First-principles data

According to r2SCAN, an In atom (neighbours O at 2.09, 2.12, 2.13, 2.16 and 2.26 Å; H at 2.34 Å; nearest metal Ga at 3.02 Å; 2.34 Å from the defect) at an O vacancy holding one H (charge 0; as H on metal; the missing O was bonded to 2 In, 1 Ga and 1 Zn; nearest metals Ga at 1.8 Å, In at 2.0 Å, In at 2.5 Å, Zn at 2.6 Å and In at 3.2 Å) in low-density a-InGaZnO<sub>4</sub> model with ρ = 5.53 g·cm⁻³ (remark: a learned potential made the glass; this form is never the stable one in HSE06) has a net s spin on the atom (in its PAW sphere) of 0.003 electrons, a net p spin on the atom (in its PAW sphere) of 0.002 electrons and a net d spin on the atom (in its PAW sphere) of 0.002 electrons.